DFT results

- AlZnP2N5 (Cm): HSE06 calculated direct gap E_g^dir 3.94 eV
- ordered Hf0.5Ti0.5B2 (P6/mmm): r2SCAN cell volume per atom 9.2 Å^3/atom
- ordered W0.5Mo0.5O3 (P21/c): r²SCAN+U enthalpy of formation -2.05 eV/atom
- BiLiS2 (Fd-3m): HSEsol magnetic moment per atom 0.00 μB/atom